| formula | case | method | remark | result |
|---|---|---|---|---|
| MoF6 on Si-terminated h-MoSi2(10-11) | - | rev-vdW-DF2 | the surface itself rearranges | shortest F–Si bond length between adsorbate and surface 1.72 Å; shortest F–Mo bond length between adsorbate and surface 2.25 Å; maximum Mo–F bond distance in the adsorbate 2.23 Å |
| F2/CoSi2(111) adsorption system, bare substrate with Si-Co-Si trilayer termination | coverage 0.91 per nm², reacted: split into 2 × F (on Si), 1 F-F bond opened | rev-vdW-DF2 | - | shortest bond from adsorbate F to surface Si 1.62 Å |
| F adatom on Si-terminated NbSi2(10-12) | - | rev-vdW-DF2 | - | shortest F–Si bond length between adsorbate and surface 1.71 Å; shortest F–Nb bond length between adsorbate and surface 2.36 Å |